First-principles data

When the reaction HfCp(NMe2)3 → C11H22HfN3* + H* (by C-H scission; HfCp(NMe2)3 = (cyclopentadienyl)tris(dimethylamido)hafnium) at a full inhibitor layer of CF3COOH (bound by CF3COOH → C2O2F3* + ½ H2; 6.1 per nm²) on clean Cu(111) (1.48 nm² surface unit cell) is calculated with r2SCAN+rVV10 (remark: a surface atom is drawn up, over an unknown barrier; an unconfirmed saddle; the inhibitors move aside, over an unknown barrier), the Bader charge of the reacting Cu atom at the transition state is 0.65 e, the Bader charge of the reacting C atom at the transition state is 0.47 e and the Bader charge of the reacting H atom at the transition state is -0.16 e.